{"formula": "interstitial phosphorus impurity just beneath the (100) face of iridium", "case": "1.7 P atoms/nm², most stable site 2.15 to 4.3 Å deep", "xc": "rev-vdW-DF2", "remark": "the real surface reconstructs, unlike this one; a host atom moved far off its site", "height of P above the clean surface's top atoms [Å]": -2.60, "distance from P to the nearest Ir [Å]": 2.16, "Bader charge of P [e]": 0.46}